Calculated properties

* Sn₂Ir₃O₁₀ (#65): DFT (r2SCAN) volume 11.2 Å³/atom